Rb$_{2}$CaZn$_{2}$Se$_{4}$ (010) surface [C2/m, no. 12], slab thickness = 6.2 Å by HISS → electron affinity 2.66 eV
AgPb2ClBr4 [C2/m], (100) surface, 11.9 Å film by HSE06 hybrid DFT → electron affinity 4.07 eV
CaZnAsH (11$\bar{2}$0) surface [R$\bar{3}$m, no. 166], slab thickness = 10.2 Å by r2SCAN meta-GGA → electron affinity 2.88 eV
CsLiSnCl6 [P312], (11-20) surface, 13.0 Å film by sX-LDA → electron affinity 4.77 eV
LaBiO2Te [I4mm], (100) surface, 8.1 Å film by BEEF-vdW → electron affinity 2.74 eV
ScSeS (001) surface [C2/m, no. 12], slab thickness = 15.1 Å by r2SCAN meta-GGA → electron affinity 4.32 eV
KScS$_{2}$ (11$\bar{2}$0) surface [R$\bar{3}$m, no. 166], slab thickness = 7.6 Å by DFT (PBEsol) → electron affinity 2.64 eV
SbSeCl [P3m1], sheet, 4 layers by DFT-LDA (remark: doubtful) → electron affinity 4.56 eV
LiSrBi (100) surface [P4/nmm, no. 129], slab thickness = 7.2 Å by PBEsol+D3 → electron affinity 2.61 eV
Hg5Se3Te2 [Imm2], (100) surface, 8.9 Å film by optPBE-vdW (remark: doubtful: the cells may differ in a second way, such as a distortion that only some of them made, so their differences needn't come from the stated change) → electron affinity 4.70 eV
GaAl$_{2}$BP$_{4}$ (11$\bar{2}$0) surface [P3m1, no. 156], slab thickness = 5.5 Å by HSE06 hybrid DFT → electron affinity 4.56 eV
Cd$_{2}$HgS$_{3}$ (100) surface [Cmc2$_{1}$, no. 36], slab thickness = 12.4 Å by DFT (PBEsol) → electron affinity 4.64 eV
MgHg$_{2}$Te$_{3}$ (100) surface [Imm2, no. 44], slab thickness = 9.2 Å by DFT-LDA → electron affinity 4.37 eV
HfZrS4 [C2/m], sheet, 1 layer by rVV10 → electron affinity 5.34 eV
TeO$_{2}$ (010) surface [Fdd2, no. 43], slab thickness = 7.9 Å by HSEsol+SOC → electron affinity 2.59 eV
In$_{4}$GaAs$_{2}$Sb$_{3}$ (100) surface [I$\bar{4}$m2, no. 119], slab thickness = 4.4 Å by AM05 → electron affinity 4.02 eV
pyrite-type GeN$_{2}$ (001) surface [Pa$\bar{3}$, no. 205], slab thickness = 9.4 Å by DFT (PBEsol) → electron affinity 3.89 eV
AsSe$_{2}$ [C2, no. 5], ultrathin sheet, layer number N = 1 by r2SCAN meta-GGA → electron affinity 3.43 eV
RbSr2TaO5 [Immm], (100) surface, 8.0 Å film by r2SCAN+rVV10 → electron affinity 0.88 eV
Pb$_{2}$AuI$_{7}$ (100) surface [P$\bar{1}$, no. 2], slab thickness = 12.9 Å by HSE06 hybrid DFT → electron affinity 4.80 eV
FrLi$_{2}$As, slab model of the (010) surface, with a thickness of about 14 Å, orientation given in the ordered crystal's own axes by DFT (PBEsol) → electron affinity 2.16 eV
TaIrO$_{4}$ (100) surface [C2/m, no. 12], slab thickness = 11.9 Å by r2SCAN meta-GGA → electron affinity 5.37 eV
KTlCl4 [I41/a], (001) surface, 11.3 Å film by DFT-LDA → electron affinity 5.34 eV
Cd$_{2}$ZnTe$_{3}$ (100) surface [C2, no. 5], slab thickness = 6.7 Å by HSE06 hybrid DFT → electron affinity 3.42 eV
SnZnS$_{2}$ [P6$_{3}$mc, no. 186], ultrathin sheet, layer number N = 1 by HISS (remark: doubtful) → electron affinity 3.07 eV
SrTcO$_{3}$ (110) surface [C2/m, no. 12], slab thickness = 10.4 Å by HSE06 hybrid DFT → electron affinity 2.59 eV
TlCdF$_{2}$Br [P4mm, no. 99], ultrathin sheet, layer number N = 1 by r2SCAN+rVV10 (remark: doubtful) → electron affinity 1.89 eV
Li$_{3}$TaO$_{4}$ (010) surface [C2/m, no. 12], slab thickness = 6.1 Å by mBEEF → electron affinity 2.40 eV
Zr2N2O [C2/m], (010) surface, 8.5 Å film by r2SCAN meta-GGA → electron affinity 2.94 eV
BaGeP$_{2}$ (110) surface [I$\bar{4}$2d, no. 122], slab thickness = 10.2 Å by HISS → electron affinity 2.71 eV
Mo2Se3Te [Pm], sheet, 1 layer by HSEsol (remark: doubtful: this k-mesh is coarse for a metal) → electron affinity 5.26 eV
Rb$_{2}$ZrBr$_{6}$, slab model of the (111) surface, thickness: approx. 12 Å, indexing: ordered cell, substitution: K for outermost Rb by vdW-DF3-opt1 → electron affinity 3.85 eV